r²SCAN+rVV10 run on C12H12Br2CuN2 [C2/c] finished: hole effective mass at 5° from the normal to the ab plane = 5.8 m_0, hole effective mass along [010] = 8.2 m_0, hole effective mass m_h* at 5° from [100] = 18 m_0
r2SCAN run on BiCrPoO6 [P-31c] finished: hole effective mass in the ab plane = 2.7 m_0, hole effective mass along the c axis = 10 m_0
r2SCAN run on KNa2Zn2F7 [I4/mmm] finished: hole effective mass in the ab plane = 1.5 m_0
r²SCAN+rVV10 run on CrPoBr [P3m1] finished: hole effective mass in the ab plane = 0.44 m_0, hole effective mass along the c axis = 6.4 m_0
r2SCAN run on K2PbIn2O6 [C2/m] finished: hole effective mass along [010] = 2.0 m_0, hole effective mass m_h* at 3° from [100] = 5.2 m_0, hole effective mass at 3° from the normal to the ab plane = 27 m_0
r²SCAN+rVV10 run on KTaSBr4 [C2] finished: hole effective mass along [010] = 1.4 m_0, effective hole mass along a direction tilted 3° from the normal to the b–c plane = 3.2 m_0, hole mass 3° off the c-axis = 8.4 m_0
r²SCAN+rVV10 run on K5LiO2S [P4/mmm] finished: hole effective mass in the ab plane = 2.5 m_0
r2SCAN run on PdSnS [Pca21] finished: hole effective mass along [010] = 0.31 m_0, hole effective mass along the c axis = 0.75 m_0, a-axis hole mass m_h,a = 0.90 m_0
r2SCAN run on Sr2PdMoO6 [C2/m] finished: hole effective mass along [010] = 1.9 m_0, hole effective mass along the c axis = 1.9 m_0
r²SCAN+U run on CaCoPoO5 [C2/c] finished: hole effective mass m_h* at 11° from [100] = 16 m_0, hole effective mass along [010] = 22 m_0
r2SCAN run on CsMoO2(PO4) [Fddd] finished: hole effective mass along the c axis = 11 m_0, a-axis hole mass m_h,a = 20 m_0, hole effective mass along [010] = 46 m_0
r²SCAN+rVV10 run on Sr3Pm2UP6 [C2/m] finished: hole effective mass perpendicular to the bc plane = 0.77 m_0, hole effective mass along [010] = 1.6 m_0, hole effective mass along the c axis = 1.9 m_0
r2SCAN run on EuMoO4Cl [P-1] finished: hole effective mass along the c axis = 1.3 m_0, hole effective mass m_h* at 13° from [100] = 47 m_0
r²SCAN+rVV10 run on C2H7ClN4S [P21/c] finished: hole mass 2° off the c-axis = 2.8 m_0, hole effective mass along [010] = 3.9 m_0, effective hole mass along a direction tilted 2° from the normal to the b–c plane = 32 m_0
r2SCAN run on Y3CuSe6 [P2_1/m] finished: hole effective mass along [010] = 0.41 m_0, hole mass 2° off the c-axis = 1.6 m_0, effective hole mass along a direction tilted 2° from the normal to the b–c plane = 4.5 m_0
r²SCAN+rVV10 run on S5I2O18 [C2/c] finished: hole effective mass at 7° from the normal to the ab plane = 9.0 m_0, hole effective mass along [010] = 11 m_0, hole effective mass m_h* at 7° from [100] = 18 m_0
r2SCAN run on BaCa2MoO6 [R-3] finished: hole effective mass in the ab plane = 4.2 m_0, hole effective mass along the c axis = 31 m_0
r²SCAN+rVV10 run on C7H8BiBr3Te [P2_1/c] finished: hole effective mass along [010] = 4.6 m_0, hole mass 20° off the c-axis = 13 m_0
r²SCAN+U+rVV10 run on CsInVBr6 [P312] finished: hole effective mass in the ab plane = 13 m_0
r2SCAN run on bismuth trifluoride [P-3c1] finished: hole effective mass in the ab plane = 6.8 m_0, hole effective mass along the c axis = 3.1 m_0
r²SCAN+rVV10 run on Rb2Sn2(NH3) [P2_1/c] finished: hole effective mass along a direction 10° from [101] = 0.97 m_0, hole effective mass along a direction 10° from [10−1] = 3.9 m_0, hole effective mass along [010] = 4.2 m_0
r²SCAN+rVV10 run on RbKGa2Cl8 [R-3] finished: hole effective mass in the ab plane = 14 m_0, hole effective mass along the c axis = 7.9 m_0
r²SCAN+rVV10 run on Cs2Ce2PaS6 [C2/m] finished: a-axis hole mass m_h,a = 9.3 m_0, hole effective mass along [010] = 11 m_0
r²SCAN+rVV10 run on C8H8Br2O2 [P2_1/c] finished: hole effective mass m_h* at 15° from [100] = 3.4 m_0, hole effective mass at 15° from the normal to the ab plane = 10 m_0, hole effective mass along [010] = 11 m_0